Formula, Symmetry, Case, Method, Remark, Result
Mg3ZnO4, C2/c, -, RPBE, -, formation energy from the elements -2.30 eV atom⁻¹
MoWS4, P-6m2, "biaxial ε_∥ = -3%, (0001) plane", PBE+D3(BJ), -, strain-induced change in total energy 31.08 meV/atom; average in-plane stress (tensile positive) -9.833 GPa
Zn5S3Se2, R3m, at 2 GPa, HSE06, -, calculated E_g^dir 2.852 eV
ZrHf2Se4Te2, P3m1, "biaxial ε_∥ = +1%, (0001) plane", rev-vdW-DF2, -, volume 26.9 Å3/atom
Nb5S4, I4/m, -, PBEsol, -, volume 16.8 Å3/atom
spinel Ni2CoS4, Fd-3m, at 8 GPa, r²SCAN, -, "near-Fermi-level density of states (DOS, window half-width ≈ 0.4 eV) 0.425 states/eV per atom"
Ti2LaKO6, P4/mmm, -, LDA, -, length of lattice vector a 3.849 Å; c-axis lattice parameter 7.743 Å; density 5.353 g/cm3; mean nearest-neighbour distance 2.072 Å; minimum distance from O to its nearest neighbors 1.883 Å; longest O–X distance (X = first-shell neighbor) 1.989 Å
AlIn2SbAs2, P3m1, -, PBEsol, -, density 5.150 g/cm3; mean nearest-neighbour distance 2.584 Å; length of lattice vector a 4.309 Å; c-axis lattice parameter 10.59 Å; average distance from the Sb site to its 4 nearest neighbors 2.754 Å
Sr2AlNbO6, P4/mmm, -0.8% biaxial strain in the (001) plane, LDA, -, volume 11.5 Å3/atom
LiCsS, P6_3/mmc, -, PBEsol, -, bulk modulus B_0 26 GPa
V4AgLuO12, P-1, "biaxial ε_∥ = +1%, (001) plane", PBEsol, doubtful, electron effective mass 2.47 m₀
RuPbO3, Pm-3m, at 10 GPa, PBE, -, magnetic moment 0.27 μ_B/atom